trigonal Sn3Cu3Ag4Ni2 (#156) by PET-OMat-S (machine-learned potential) (remark: without LO-TO splitting) => highest Γ-point phonon frequency 173 cm-1
hexagonal Bi2FeLa6 (#189) by AM05 => computed band gap 0.00 eV